GGA-PBEsol gives the band of the antisymmetric Si-C stretch of CH3 bonded to Si (mixed with the rock of CH3 bonded to Si; 2 modes per cell) at the reacting site after the step O-H* + SiMe3Cl → O-SiMe3* + HCl on (0001)-oriented α-Al2O3 with a hydroxylated surface (15.3 bridging OH sites/nm²) (1.4 nm² cell) (remark: not checked against measurements; the product may have lower forms) an IR intensity per cell with the field normal to the surface of 1.3 km/mol.
GGA-PBEsol predicts that the band of the symmetric Hf-Cl stretch of Cl bonded to Hf (one mode per cell) at the reacting site after the step Si-H* + HfCl4 → Si-HfCl3* + HCl on H-passivated Si(110) surface with one H bonded to each top-layer Si (1.3 nm² cell) (remark: not checked against measurements; the product may have lower forms) has an IR intensity per cell with the field normal to the surface of 12 km/mol.
rev-vdW-DF2 gives the band of the rock of CH2 bonded to C and N (mixed with the rock of CH3 bonded to C; rock of CH3 bonded to N; the higher in wavenumber of 2 such; one mode per cell) at the reacting site after the step O-H* + Hf(NEtMe)4 → O-Hf(NEtMe)3* + HNEtMe on OH-terminated amorphous SiO2 (4.1 OH nm⁻²) (1.5 nm² cell) (remark: not checked against measurements; one small patch, and a learned potential made the glass; the product may have lower forms) an IR intensity per cell with the field normal to the surface of 2.2 km/mol.
rev-vdW-DF2 gives the band of the bend of OH bonded to two Hf (the 3rd highest in wavenumber of 3 such; 2 modes per cell) at the reacting site before the step O-H* + SiMe3(NMe2) → O-SiMe3* + HNMe2 on hydroxylated monoclinic HfO2(001) slab carrying 7.6 bridging OH groups per square nanometer (1.1 nm² cell) (remark: not checked against measurements; less sure, as it couples to atoms that were held) an IR intensity per cell with the field normal to the surface of 36 km/mol.
GGA-PBEsol predicts that the band of the scissor of SiH2 bonded to two Ge (2 modes per cell) at the reacting site before the step H* + H* → H2(g) (with both atoms from the first of two neighbouring top atoms that aren't dimerised (SiH-H and SiH-H); each site atom also has an outer H) on H-covered Ge(001)-2×1, with its top layer of Si (2.6 nm² cell) (remark: not checked against measurements; rough, from few k-points) has a per-cell infrared absorption intensity summed over x and y in the surface plane of 14 km/mol.
rev-vdW-DF2 predicts that the band of the umbrella of SiH3 bonded to N (mixed with the antisymmetric deformation of SiH3 bonded to N; one mode per cell) at the reacting site after the step N-H* + SiH3(NiPr2) → N-SiH3* + HNiPr2 on β-Si3N4(0001) with 6.0 NH2 and 6.0 NH per nm² (1.5 nm² cell) (remark: not checked against measurements; the product may have lower forms) has an IR intensity per cell with the field normal to the surface of 18 km/mol.
rev-vdW-DF2 predicts that the band of the Mo-O stretch of O bonded to Mo (one mode per cell) at the reacting site after the step MoOCl4 → MoOCl3* + Cl* on bare aluminum (111) substrate (1.1 nm² cell) (remark: not checked against measurements; the product may have lower forms) has an IR intensity per cell with the field normal to the surface of 33 km/mol.
GGA-PBEsol gives the band of the antisymmetric Hf-Cl stretch of Cl bonded to Hf (mixed with the skeletal bend at In bonded to six O; antisymmetric In-O stretch of OH bonded to three In; the lower in wavenumber of 2 such; one mode per cell) at the reacting site after the step O-H* + HfCl4 → O-HfCl3* + HCl on hydroxylated (111) facet of bixbyite-structured In2O3 with 3.4 bridged OH groups/nm² (1.8 nm² cell) (remark: not checked against measurements; the product may have lower forms; less sure, as it couples to atoms that were held) an IR intensity per cell with the field normal to the surface of 0.8 km/mol.
GGA-PBEsol gives the band of the scissor of NH2 bonded to Ga (mixed with the antisymmetric deformation of NH3 bonded to Ga; the highest in wavenumber of 4 such; one mode per cell) on GaN(0001), with NH2 on three in four of the top Ga atoms and NH3 on the rest (1.0 nm² cell) (remark: not checked against measurements; the slab has an unscreened polarization field; rough, from few k-points) a per-cell infrared absorption intensity summed over x and y in the surface plane of 0.0 km/mol.
GGA-PBEsol predicts that the band of the Si-H stretch of SiH bonded to Ge and two Si (one mode per cell) at the reacting site after the step Si2H6(g) → Si2H5* + H* (at the two atoms of one dimer (bare Si and bare Si)) on clean Si0.75Ge0.25(001)-2×1 (2.4 nm² cell) (remark: not checked against measurements; the product may have lower forms; rough, from few k-points) has a per-cell infrared absorption intensity summed over x and y in the surface plane of 6.1 km/mol.
r2SCAN+rVV10 gives the band of the C-H stretch of CH bonded to three Si (12 modes per cell) on 4H-SiC(000-1), with one H on each top C atom (1.0 nm² cell) (remark: not checked against measurements) an IR intensity per cell with the field normal to the surface of 31 km/mol.
GGA-PBEsol gives the band of the bend of AsH bonded to three Al (the higher in wavenumber of 2 such; one mode per cell) at the reacting site after the step AsH2C(CH3)3(g) → AsHC(CH3)3* + H* (at two bonded surface atoms (bare Al and bare As)) on clean AlAs(110) (1.4 nm² cell) (remark: not checked against measurements; the product may have lower forms; rough, from few k-points) a per-cell infrared absorption intensity summed over x and y in the surface plane of 62 km/mol.